Simulation summary

HSE06 hybrid DFT predicts that NbTa$_2$ (Fd$\bar{3}$m, No. 227) has an E$_{form}$ of 0.13 eV per atom.

r2SCAN meta-GGA gives anti-B-sesquioxide-type Mg3N2 (C2/m) a d$_{avg}$ (Mg site to first-shell neighbours) of 2.209 Å.

r2SCAN meta-GGA gives MgCdZn$_2$Se$_3$S (Cm, No. 8) a calculated band gap of 2.02 eV.

r²SCAN+D3(BJ) predicts that MgVPO2F8 (Cm) has an E$_{form}$ of -2.88 eV per atom.

PET-OMat-S (machine-learned potential) predicts that Sr$_2$Pt$_2$Sn (Immm, No. 71) has a polycrystalline shear modulus in the Voigt-Reuss-Hill approximation of 26.62 GPa, a Young's modulus E in the Hill approximation of 69.94 GPa, a Poisson's ratio (Voigt–Reuss–Hill average) of 0.314, a longitudinal wave velocity of the polycrystalline aggregate of 3.335 km/s, a transverse wave speed c$_T$ in a polycrystalline solid of 1.738 km/s and a Debye temperature derived from elastic moduli of 196.0 K.

GFN1-xTB (tight binding) gives TaTi$_3$C$_2$N$_2$ (P4/mmm, No. 123) (remark: without LO-TO splitting) a top zone-centre optical mode of 795 cm⁻¹.

r2SCAN meta-GGA gives InAlB2N4 (Pmm2) an E$_{form}$ of -0.55 eV per atom.

r²SCAN+rVV10 predicts that Cu$_7$Si (Fm$\bar{3}$m, No. 225) (-1% [110] uniaxial strain) has a calculated band gap of 0.00 eV.

PBEsol+DMFT gives Ta$_2$Mo$_2$S$_7$Se (P3m1, No. 156) a largest long-lived d-shell local moment in the paramagnetic state of 0.152 Bohr magnetons, a highest instantaneous on-site magnetic moment of the d electrons of 1.802 Bohr magnetons and a quasiparticle mass renormalisation of 1.062.

r²SCAN0 gives La$_2$TaVO$_8$ (I$\bar{4}$m2, No. 119) (remark: doubtful: it includes the strain energy of another functional's geometry) a ΔE$_{mix}$ vs. I41/amd LaVO$_4$ and I41/amd LaTaO$_4$ of 2.315 meV per atom.

r2SCAN meta-GGA predicts that Rb$_2$CuAuO$_4$ (Amm2, No. 38) has a CBM effective mass of 1.66 m_e.

vdW-DF3-opt2 predicts that Be2ZnSSe2 (Cmc21) has a calculated smallest direct gap of 3.191 eV.